GFN1-xTB (tight binding) run on Sn4Ge3C [P-43m], +2.4% uniaxial strain along [111], other dimensions held (remark: doubtful: the cells may differ in a second way, such as a distortion that only some of them made, so their differences needn't come from the stated change) finished: energy relative to the unstrained cell = -10.20 meV/atom, uniaxial stress, positive in tension = 3.368 GPa
BKS (force field) run on stishovite (SiO2) [P42/mnm], +1.5% uniaxial strain along [110] finished: energy relative to the unstrained cell = 3.202 meV/atom, uniaxial stress, positive in tension = 8.789 GPa
EAM (force field) run on orthorhombic Ni₄PtCoFe₂ [Pmm2], uniaxially strained by +4.5% along [010] finished: energy relative to the unstrained cell = 6.697 meV/atom, uniaxial stress, positive in tension = 4.455 GPa
MACE-MPA-0 (machine-learned potential) run on monoclinic FeRu [Cm], (001)-plane biaxial strain: +0.5% finished: energy relative to the unstrained cell = 0.477 meV/atom, mean in-plane stress, positive in tension = 1.199 GPa
PET-MAD-S 1.6 (machine-learned potential) run on tetragonal MgKSb [P4/nmm], (001)-plane biaxial strain: -3% finished: energy relative to the unstrained cell = 9.637 meV/atom, mean in-plane stress, positive in tension = -1.708 GPa
PET-MAD-S 1.6 (machine-learned potential) run on wurtzite MgTe [P63mc], +1.2% biaxial strain in the (0001) plane finished: energy relative to the unstrained cell = 1.891 meV/atom, mean in-plane stress, positive in tension = 0.734 GPa
MACE-MPA-0 (machine-learned potential) run on orthorhombic Fe₃Mn₂ [Fmmm], (001)-plane biaxial strain: -1.2% finished: energy relative to the unstrained cell = 2.717 meV/atom, mean in-plane stress, positive in tension = -3.362 GPa
MACE-MPA-0 (machine-learned potential) run on Mn2Fe2PdNi3 [Pmmm], +1.5% uniaxial strain along [010] finished: energy relative to the unstrained cell = 0.966 meV/atom, uniaxial stress, positive in tension = 1.687 GPa